compound; symmetry; case; theory; result
Ta2Si3C5; R3m, no. 160; neutral Li interstitial, 40-atom supercell; PBEsol; density of states within about 0.4 eV of the Fermi level 0.273 states/eV per atom
ordered NbWS2Te0.5Se1.5; -; freestanding sheet; PBEsol+SOC; density of states within about 0.4 eV of the Fermi level 0.496 states/eV per atom
Mg6AgIn; P4/mmm; Mn substituting for Mg (next to 4 In and 8 Mg), 1 in 24; PBE; "density of states within about 0.4 eV of the Fermi level 0.441 states/eV per atom; spin polarisation near the Fermi level -7.03 %; net spin moment of the cell 3.736 μB; largest spin moment on one atom 3.786 μB"
MnP-type platinum silicide; -; with -2% equibiaxial strain applied parallel to (001); PBEsol; density of states within about 0.4 eV of the Fermi level 0.245 states/eV per atom
gallium; Cmce, no. 64; neutral B interstitial, 32-atom supercell; MS2; density of states within about 0.4 eV of the Fermi level 0.305 states/eV per atom
A15 Nb3Pb; -; -; PBEsol; density of states within about 0.4 eV of the Fermi level 1.178 states/eV per atom
SnMoS4; Pmmn, no. 59; Br-for-S substitution (next to 2 Mo and 1 Sn), on 1 of 16 sublattice sites; optB88-vdW; density of states within about 0.4 eV of the Fermi level 0.312 states/eV per atom
FeB-type titanium monosilicide; Pnma, no. 62; neutral missing Ti atom, 32-atom supercell; PBE; density of states within about 0.4 eV of the Fermi level 0.505 states/eV per atom